r2SCAN+D3(BJ)-ATM gives As at the Si position in AgSrSi (space group P63/mmc) (1 in 8) a mean density of states in a window of roughly ±0.4 eV centred on E_F of 0.643 states/eV per atom.
r²SCAN predicts that Mg at the Pd position in B2 CuPd (25% Mg) has a mean density of states in a window of roughly ±0.4 eV centred on E_F of 0.308 states/eV per atom.
r2SCAN+D3(BJ) predicts that Nb4Ni2S8TeSe3 (space group P1) has a mean bond length at the Te site for 3-fold coordination of 2.702 angstrom.
r²SCAN predicts that neutral He at an interstitial site in FeHf2Si2 (space group C2/m) (30-atom cell, from the pure elements) has a formation energy of 3.03 eV.